Simulation summary

Sc2Ni2Cu in P4/mbm by r2SCAN => mean Bader charge (Sc) 1.53 e, mean Bader charge (Ni) -1.21 e, mean Bader charge (Cu) -0.64 e
K3NaCr2Cl9 in P-3m1 by r2SCAN+U+rVV10 => mean Bader charge (K) 0.89 e, mean Bader charge (Na) 0.87 e, mean Bader charge (Cr) 1.55 e, mean Bader charge (Cl) -0.74 e